At the DFT-LDA level, YScTe [P4/nmm] shows a volume of 23 Å³/atom. At the r2SCAN meta-GGA level, TlSe-type InGaTe2 [I4/mcm] (at 2 GPa) shows a volume of 29 Å³/atom. According to HSE06 hybrid DFT, B$_2$Al$_2$NAs$_2$P [P1] has a volume of 14 Å³/atom. According to HSE06 hybrid DFT, Mo$_6$ZnSi [Pm$\bar{3}$] has a volume of 15 Å³/atom. At the HISS level, Li2Ga2S3Se [C2] shows a volume of 20 Å³/atom. At the r2SCAN meta-GGA level, MoCu$_4$Al$_3$ [P4/mmm] shows a volume of 13 Å³/atom. According to r2SCAN meta-GGA, SrHfNb2O8 [P-3m1] has a volume of 17 Å³/atom. According to PET-OMat-S (machine-learned potential), Sc$_3$AlSi$_2$ [Immm] has a volume of 19 Å³/atom. At the N12 level, CdZn2In2O6 [R3m] shows a volume of 13 Å³/atom. At the HSE03 level, RuNi$_2$Cu [P$\bar{6}$m2] (-0.5% biaxial strain parallel to (11$\bar{2}$0)) shows a volume of 12 Å³/atom. At the DFT-LDA level, NbRu$_2$ [P$\bar{6}$m2] shows a volume of 14 Å³/atom. According to r²SCAN+D3(BJ)-ATM, ordered NaIn$_{0.5}$Ga$_{0.5}$Se$_2$ [I$\bar{4}$] has a volume of 28 Å³/atom.